First-principles data

We ran HSE06 on Na$_2$LiMoO$_3$F$_3$ (space group R3) and found that its volume is 12.5 Å³ per atom. When a (111) film of Cu2P (about 12 Å thick, with Ir for the outermost Cu) is calculated with HLE17, the work function is 5.93 eV. We ran optB86b-vdW on Si$_{As}$ in chalcopyrite zinc tin arsenide (1 in 16) (remark: doubtful: it includes the strain energy of another functional's geometry) and found that its substitution energy is 1.12 eV. We ran optPBE-vdW on a (100) slab of intermetallic SrRh$_2$Sn$_2$ (space group P4/nmm) (6.8 Å film) (remark: doubtful: it includes the strain energy of another functional's geometry) and found that its surface energy is 0.99 J/m². We ran HSE06 on K2CuCoH6 (space group P-3m1) and found that its theoretical band gap is 2.74 eV. When W$_2$SeTe$_3$ (space group Cm) is calculated with optB88-vdW, the mean electron mass is 0.56 electron masses. We ran PBEsol on Cd$_4$ZnHgTe$_6$ (cadmium zinc mercury telluride) (space group P1) and found that its volume is 33.1 Å³ per atom. When Vac$_{Pt}^{0}$ (site 2 of 3) in Mg$_2$Pt$_5$Sb (magnesium platinum antimonide) (space group Pbam) (32-atom cell, from the pure elements) is calculated with BEEF-vdW (remark: doubtful: it includes the strain energy of another functional's geometry), the defect formation energy is 0.89 eV. When a (10$\bar{1}$0) slab of GdAgSi (gadolinium silver silicide) (space group P$\bar{6}$2m) (12.1 Å film) is calculated with r2SCAN, the density of states within about 0.2 eV of the Fermi level is 0.253 states/eV per atom, the spin polarisation near the Fermi level is 47.71 % and the largest spin moment on one atom is 7.118 μB. We ran r2SCAN on Fe substituting for Mn in MgMnPt2 (space group P4/mmm) (1 in 8) (remark: not the ground state) and found that its density of states within about 0.4 eV of the Fermi level is 0.261 states/eV per atom, its spin polarisation near the Fermi level is -28.32 %, its net spin moment of the cell is 36.03 μB and its largest spin moment on one atom is 4.099 μB. When a (100) slab of intermetallic BaPdSn$_3$ (space group I4mm) (7.3 Å film) is calculated with r2SCAN, the mean distance to the nearest neighbour is 2.867 Å, the distance between the film's outermost nuclei is 5.119 Å and the shortest distance between two atoms is 2.590 Å. When Pd$_{Ti}$ in corundum-type titanium(III) oxide (space group R$\bar{3}$c) (1 in 16) is calculated with HSE06 (remark: doubtful: it includes the strain energy of another functional's geometry), the substitution energy is 5.41 eV. We ran rVV10 on I$_{Te}$ in V$_2$Te (vanadium telluride) (space group P4/nmm) (1 in 8) and found that its substitution energy is 0.39 eV. We ran r2SCAN on the (110) surface of MnRhTe (space group F-43m) (8.6 Å film) and found that its net moment is 1.35 μB per atom. When a (10$\bar{1}$0) slab of Sc$_6$Sn$_2$Si (scandium tin silicide) (space group P$\bar{6}$2m) (19.9 Å film) is calculated with SOGGA, the density of states within about 0.2 eV of the Fermi level is 1.525 states/eV per atom. We ran r2SCAN+rVV10 on Fe$_{Ti}$ in ZrTiTe$_4$ (zirconium titanium telluride) (space group P2/m) (1 in 4) and found that its density of states within about 0.4 eV of the Fermi level is 0.391 states/eV per atom, its spin polarisation near the Fermi level is 4.27 %, its net spin moment of the cell is 4.609 μB and its largest spin moment on one atom is 3.567 μB. When a (101) slab of intermetallic TaAu (space group P4/mmm) (11.8 Å film) is calculated with r2SCAN, the work function is 4.68 eV. When Fe$_{Co}$ (next to 8 Co and 4 Nb) in intermetallic TaNbCo$_5$Ni (space group P4/mmm) (1 in 20) is calculated with PBEsol, the density of states within about 0.4 eV of the Fermi level is 0.956 states/eV per atom, the spin polarisation near the Fermi level is -7.37 %, the net spin moment of the cell is 2.933 μB and the largest spin moment on one atom is 1.271 μB. We ran HSE06 on ScAgCrWO$_8$ (space group I$\bar{4}$m2) and found that its volume is 13.4 Å³ per atom. We ran LDA on Al$_{V}$ in tetragonal zircon bismuth vanadate (space group I4$_1$/amd) (1 in 6) and found that its substitution energy is 4.10 eV. We ran PBEsol+D3 on MgInSiN$_3$ (space group Cc) (remark: doubtful: it includes the strain energy of another functional's geometry) and found that its energy of formation is -0.90 eV per atom. When the (100) surface of RuIr2Cu2Al4 (space group I-4m2) (6.1 Å film) is calculated with HSE12s, the density of states within about 0.2 eV of the Fermi level is 0.304 states/eV per atom. When Sn$_{Sb}$ in Zr$_5$FeSb$_3$ (zirconium iron antimonide) (space group P6$_3$/mcm) (1 in 12) is calculated with HSE06 (remark: doubtful: it includes the strain energy of another functional's geometry), the substitution energy is 0.59 eV. When Sr$_2$TeSe$_5$ (space group Cmm2) is calculated with B3LYP, the median energy of the optical transitions is 5.034 eV. When a neutral Mg interstitial in MgCd2Zn2O5 (space group Cm) (30-atom cell, from the pure elements) is calculated with PBEsol, the defect formation energy is -0.18 eV. We ran GAM on the (100) surface of LaSc2Al2 (space group P4/mbm) (17.0 Å film) and found that its density of states within about 0.2 eV of the Fermi level is 1.103 states/eV per atom. We ran LDA on Zr$_2$TiSnS$_2$Se$_6$ (space group P1) (remark: doubtful: it includes the strain energy of another functional's geometry) and found that its energy of mixing from ZrSnSSe3 and ZrTiSSe3 in the Cm structure is 9.970 meV/atom. When a two-dimensional structure of germanium telluride (GeTe) (space group P3m1) (2 layers) is calculated with HSE06 (remark: doubtful), the electron affinity is 3.96 eV. Experimentally, GeTe (R3m) has an electron affinity of 4.2 eV (2e+20 carriers per cm³, from Al-Al2O3-GeTe junction, tunnelling). We ran PBEsol on a (110) slab of intermetallic Ca$_2$La$_3$Ir$_2$ (space group C2/m) (11.2 Å film) and found that its density of states within about 0.2 eV of the Fermi level is 0.833 states/eV per atom. When RbAuC$_2$ (rubidium gold carbide) (space group P4/mmm) is calculated with r2SCAN, the energy of formation is 0.07 eV per atom. We ran r2SCAN on intermetallic VPt$_4$ (space group I4/m) and found that its density of states within about 0.2 eV of the Fermi level is 1.147 states/eV per atom. We ran PET-MAD-S 1.6 (machine-learned potential) on Bi$_{Zr}$ (13-fold site) in Zr$_6$ZnN (zirconium zinc nitride) (space group P$\bar{1}$) (1 in 18) and found that its substitution energy is 0.03 eV.